Calculations on a neutral vacancy on the Nb sublattice in NbW2Mo5 (I4/mmm) (32-atom cell, from the pure elements) with r²SCAN yield an E_form of 4.3 eV. Calculations on an Au-on-Pt substitution (next to 2 Co and 10 Pt) in CoPt5 (P-62m) (1 in 30) with PBEsol (remark: doubtful) yield a net magnetic moment of the simulation cell (spin only) of 23.41 μB. Calculations on the (1 1 0) surface of HfAg4Zn5 (P4/mmm) (4.3 Å film) with r²SCAN (remark: doubtful) yield a D(E) averaged from about 0.2 eV below to about 0.2 eV above E_F of 0.402 states/eV per atom. Calculations on Fe6BSi2 (P31m) with PBEsol+DMFT yield a largest paramagnetic-state d-shell local moment at long times of 1.533 μB and a largest instantaneous d-shell moment m_inst of 2.145 μB. With PBEsol, we obtain for TiMo3 (P21/m) a volume per atom of 15 Å3/atom. Calculations on neutral interstitial F in BaSrFeO4 (Cmcm) (28-atom cell, from the pure elements) with PBEsol yield an E_form of -1.6 eV. Calculations on Ti substituting for Ga in wurtzite GaP (P63mc) (1 in 18) with PBEsol+DMFT yield a largest paramagnetic-state d-shell local moment at long times of 0.934 μB and a largest instantaneous d-shell moment m_inst of 1.601 μB. With r²SCAN, we obtain for BaIrPdIn2 (P4/nmm) a D(E) averaged from about 0.4 eV below to about 0.4 eV above E_F of 0.525 states/eV per atom. Calculations on the (10-11) surface of Nb7Fe6 (R-3m) (12.6 Å film) with PBEsol yield a surface energy σ of 3.1 J/m². With r²SCAN+D3(BJ)-ATM, we obtain for Cd2HgSe2Te (Cm) a hole effective mass m_h* harmonically averaged over directions of 0.122 m0. With r²SCAN, we obtain for a Pd-on-Pt substitution in PtNi3CuAl3 (P4mm) (1 in 4) a D(E) averaged from about 0.4 eV below to about 0.4 eV above E_F of 0.410 states/eV per atom. With LDA, we obtain for the (010) surface of Ba2SrSn2Sb4 (C2/m) (10.7 Å film) an EA of 3.0 eV.